Computed values

N in an interstitial position (N(i)) in Si (charge state +1, free-carrier scattering neglected, defect concentration 1 × 10²⁰ cm⁻³, T = 300 K, RTA) was studied in PBEsol (partly with r2SCAN force constants) + T-matrix and Boltzmann transport (remark: the same calculation in r2SCAN missed its lab check on dopants that give free carriers; from a small supercell, whose images affect the defect strongly; rough, as an atom is too loosely held to be harmonic), where its phonon frequency f_50 at 50% of the accumulated κ_ph equals 1.5 THz and its phonon MFP Λ at κ_cum/κ_L = 50% equals 380 nm.